Simulation summary

| Formula | System | Functional | Remark | Oxygen-17 quadrupolar coupling C_Q [MHz] |
|---|---|---|---|---|
| InGaZnO4 in a low-density amorphous state at 5.53 g/cm³ | O atom (bonded to 2 In and 1 Zn at 1.84 to 2.14 Å), quenched structure 3, no defects | LAK on r²SCAN geometries | such values missed their lab check; a learned potential made the glass | 4.61 |